Computed values

formula	space group	method	result
CaNi2Zn3	P6/mmm, hexagonal	r2SCAN meta-GGA	dNN(Ni–Zn) 2.46 Å; dNN(Ca–Ni) 2.80 Å
GaOsO4	I4_1md, tetragonal	r2SCAN meta-GGA	dNN(Os–O) 1.93 Å; dNN(Ga–O) 1.95 Å
TbCu2Ge2	I4/mmm	r2SCAN meta-GGA	dNN(Cu–Ge) 2.42 Å; dNN(Tb–Ge) 3.11 Å
La2HfIn9	P4/mmm, tetragonal	r2SCAN meta-GGA	dNN(Hf–In) 3.16 Å; nearest-neighbour In–In distance 3.16 Å; dNN(La–In) 3.31 Å
BiTeAt	P3m1	r2SCAN+rVV10	dNN(Bi–Te) 3.05 Å; dNN(Bi–At) 3.34 Å
GaTaOBr4	C2, monoclinic	r2SCAN+rVV10	dNN(Ta–O) 1.85 Å; dNN(Ta–Br) 2.54 Å; dNN(Ga–Br) 3.05 Å
Au5Bi4	I4/mmm, tetragonal	r2SCAN meta-GGA	dNN(Au–Bi) 2.86 Å
Y3Rh6Si5	Pmmn, orthorhombic	r2SCAN meta-GGA	dNN(Rh–Si) 2.34 Å; dNN(Y–Si) 2.88 Å; dNN(Y–Rh) 2.98 Å
Li3U3S8	R-3m, rhombohedral	r2SCAN meta-GGA	dNN(Li–S) 2.55 Å; dNN(U–S) 2.66 Å
Li3NpAs2	P-3m1, trigonal	r2SCAN meta-GGA	dNN(Li–As) 2.56 Å; nearest-neighbour Li–Li distance 2.66 Å; dNN(Np–As) 3.03 Å
Ba2Cu4SnSb3	P-4m2	r2SCAN meta-GGA	dNN(Cu–Sb) 2.66 Å; dNN(Cu–Sn) 2.73 Å; dNN(Ba–Cu) 3.48 Å
K2BaInAs2	Pmc21	r2SCAN+rVV10	dNN(In–As) 2.69 Å; dNN(K–As) 3.32 Å; dNN(Ba–As) 3.34 Å
calcioaravaipaite (Ca2PbAlF9)	-	r2SCAN+rVV10	dNN(Al–F) 1.79 Å; dNN(Ca–F) 2.26 Å; dNN(Pb–F) 2.33 Å
Ta3Ir4Zn	P4/mmm, tetragonal	r2SCAN meta-GGA	dNN(Ir–Zn) 2.65 Å; dNN(Ta–Ir) 2.72 Å
TaAlGe	C2/c, monoclinic	r2SCAN meta-GGA	nearest-neighbour Al–Al distance 2.62 Å; dNN(Ta–Ge) 2.64 Å
CaYGa4	P6/mmm, hexagonal	r2SCAN meta-GGA	nearest-neighbour Ga–Ga distance 2.42 Å; dNN(Y–Ga) 3.17 Å; dNN(Ca–Ga) 3.32 Å
FeNiCuGe2	Pmma, orthorhombic	r2SCAN meta-GGA	dNN(Ni–Ge) 2.37 Å; dNN(Fe–Ge) 2.46 Å; nearest-neighbour Cu–Cu distance 2.50 Å
Ca6Ga2Sn	Immm	r2SCAN meta-GGA	nearest-neighbour Ga–Ga distance 2.53 Å; dNN(Ca–Ga) 3.05 Å; dNN(Ca–Sn) 3.31 Å
Ba2CuAu3Bi4	P-4m2	r2SCAN+rVV10	dNN(Au–Bi) 2.77 Å; dNN(Cu–Bi) 2.83 Å; dNN(Ba–Cu) 3.67 Å
KGdTe2O8	Cmcm, orthorhombic	r2SCAN meta-GGA	dNN(Te–O) 1.83 Å; dNN(Gd–O) 2.26 Å; dNN(K–O) 2.69 Å
Sr2Pd6P	C2/m	r2SCAN meta-GGA	dNN(Pd–P) 2.37 Å; dNN(Sr–Pd) 2.97 Å
Na5Am3O8	R-3m, rhombohedral	r2SCAN meta-GGA	dNN(Am–O) 2.25 Å; dNN(Na–O) 2.43 Å
Mg3Au7	C2/m, monoclinic	r2SCAN meta-GGA	dNN(Mg–Au) 2.78 Å; nearest-neighbour Au–Au distance 2.87 Å
K2LiAgSe2	Ibam	r2SCAN+rVV10	dNN(Li–Se) 2.65 Å; dNN(Ag–Se) 2.77 Å; dNN(K–Se) 3.30 Å
LiO2	Pbca	r2SCAN meta-GGA	nearest-neighbour O–O distance 1.33 Å; dNN(Li–O) 1.98 Å
RbNaRhCl6	P312, trigonal	r2SCAN+rVV10	dNN(Rh–Cl) 2.32 Å; dNN(Na–Cl) 2.74 Å; dNN(Rb–Cl) 3.22 Å
Ca3GaAlSn2	Imm2	r2SCAN meta-GGA	dNN(Ga–Al) 2.43 Å; dNN(Al–Sn) 2.67 Å; dNN(Ga–Sn) 2.67 Å; dNN(Ca–Ga) 3.23 Å; dNN(Ca–Al) 3.26 Å
Sc2Mn3Ir	P63/mmc	r2SCAN meta-GGA	nearest-neighbour Mn–Mn distance 2.54 Å; dNN(Mn–Ir) 2.62 Å; dNN(Sc–Ir) 3.01 Å
ScRhGe	P-62m, hexagonal	r2SCAN meta-GGA	dNN(Rh–Ge) 2.51 Å; dNN(Sc–Ge) 2.77 Å
Ni7GaAs2	I4/mmm, tetragonal	r2SCAN meta-GGA	dNN(Ni–As) 2.33 Å; dNN(Ni–Ga) 2.50 Å; nearest-neighbour Ni–Ni distance 2.50 Å
La6Ir3Au	P2_1/m, monoclinic	r2SCAN meta-GGA	dNN(La–Ir) 2.81 Å; dNN(La–Au) 3.20 Å
RbMnAs2O7	P-1, triclinic	r2SCAN+U	dNN(As–O) 1.64 Å; dNN(Mn–O) 1.92 Å; dNN(Rb–O) 2.87 Å